Computed values

We ran DFT-PBEsol on Ir₂CoZn [P4mm] (remark: without LO-TO splitting) and found that its highest phonon wavenumber at q = 0 (without LO–TO splitting) is 253 cm⁻¹.
When Co₄CuSe₈ [F-43m] is calculated with hybrid DFT (HSE06) (remark: doubtful: it includes the strain energy of another functional's geometry), the ΔH_f is -0.33 eV per atom.
When Y₂Co₃Al [R-3m] is calculated with PBEsol+DMFT, the largest long-lived d-shell local moment in the paramagnetic state is 0.227 Bohr magnetons, the highest instantaneous on-site magnetic moment of the d electrons is 1.438 Bohr magnetons and the mass enhancement m*/m is 1.424.
We ran DFT-PBEsol on Mn at the Co position (MnCo) (site 2 of 2) in NbWIr₃Co₃ [Amm2] (1-in-12 replacement) and found that its density of electronic states g(E) within roughly 0.4 eV on either side of the Fermi level is 0.756 states/eV per atom, its spin polarisation in the vicinity of the Fermi level is -0.02 %, its net spin magnetic moment per cell is 0.350 Bohr magnetons and its maximum atom-resolved spin moment is 0.083 Bohr magnetons.
We ran r2SCAN+SOC on a (101) slab of Ti₄WGe₃ [I4/mcm] (d_slab = 4.5 Å) and found that its workfunction is 4.12 eV.
We ran DFT (LDA) on a neutral Sn vacancy (VSn) (next to 3 Ge and 1 Si) in Sn₂GeSi₉ [P3m1] (48-atom host supercell) and found that its density of electronic states g(E) within roughly 0.4 eV on either side of the Fermi level is 0.177 states/eV per atom.
When a (100) slab of LaCuAlSi₂ [I-4m2] (d_slab = 4.1 Å) is calculated with hybrid DFT (HSE06), the workfunction is 3.86 eV.
We ran DFT-PBEsol on the (110) surface of Sr2Ta2O7 [C2/m] (11.2 Å film) and found that its γ_surf is 0.60 J/m2.
When a (11-20) slab of FeCo₂Ni [R3m] (d_slab = 7.4 Å) is calculated with hybrid DFT (HSE06) (remark: doubtful: the run may have ended in a false, metastable or unconverged electronic or spin state), the total magnetic moment per atom is 1.92 μB/atom.
We ran hybrid DFT (HSE06) on ScTi₂Ru₃ [P4/mmm] and found that its density of electronic states g(E) within roughly 0.2 eV on either side of the Fermi level is 0.275 states/eV per atom.
We ran hybrid DFT (HSE06) on a (10-11) slab of ScAl₂Si₂ [P-3m1] (d_slab = 9.3 Å) (remark: doubtful: it includes the strain energy of another functional's geometry) and found that its γ_surf is 0.90 J/m2.
We ran N12 on a neutral As vacancy (VAs) in PtAs [P-3m1] (As-rich limit, 36-atom supercell) (remark: doubtful: it includes the strain energy of another functional's geometry) and found that its formation energy E_f is 2.79 eV.
We ran EAM (force field) on a (11-20) slab of Pt₇Ni₂ [P-31m] (d_slab = 4.7 Å) and found that its γ_surf is 2.47 J/m2.
We ran hybrid DFT (HSE06) on a (100) slab of orthorhombic bismuth trifluoride (d_slab = 6.5 Å) and found that its calculated direct band gap is 6.278 eV.
We ran hybrid DFT (HSE06) on a neutral O vacancy (VO) (site 1 of 4) in Sn₂GeSiO₈ [Imm2] (36-atom host supercell) and found that its average outward displacement of the defect's nearest neighbors is -0.026 Å and its largest atomic shift in the host crystal is 0.254 Å.
We ran WC on Sc₁₀CoNi [P-1] and found that its density of electronic states g(E) within roughly 0.4 eV on either side of the Fermi level is 1.329 states/eV per atom.
We ran vdW-DF3-opt1 on a (11-20) slab of Al₂AsSb [P3m1] (d_slab = 4.2 Å) and found that its EA is 3.89 eV.
We ran r2SCAN+rVV10 on a (100) slab of TaCo₄Ga₃ [I4/mmm] (d_slab = 4.1 Å) and found that its workfunction is 4.64 eV.
We ran DFT (LDA) on Te at the As position (TeAs) in K₃BAs₂ [C2/c] (1-in-8 replacement) (remark: doubtful: it includes the strain energy of another functional's geometry) and found that its substitution energy E_sub is 0.59 eV.
We ran DFT (r2SCAN) on O at the N position (ON) in barium nitride hydride [R3m] (1-in-7 replacement) (remark: doubtful) and found that its net spin magnetic moment per cell is 0.001 Bohr magnetons and its maximum atom-resolved spin moment is 0.000 Bohr magnetons.
When Mg at the Zn position (MgZn) in La₂PdZn [P2₁/m] (1-in-8 replacement) is calculated with DFT (r2SCAN), the density of electronic states g(E) within roughly 0.4 eV on either side of the Fermi level is 0.911 states/eV per atom.
We ran DFT (r2SCAN) on a (100) slab of matlockite-type gadolinium oxychloride (d_slab = 5.8 Å) and found that its maximum atom-resolved spin moment is 6.925 Bohr magnetons.
We ran DFT-PBEsol on NdSb₂O₄I [P4/mmm] and found that its cell volume per atom is 17.3 A^3/atom.
We ran DFT (r2SCAN) on a neutral Cu vacancy (VCu) (4-fold site) in CaCu₂P₂ [P4/nmm] (30 atoms per supercell, pure elements as reference) and found that its formation energy E_f is 0.94 eV.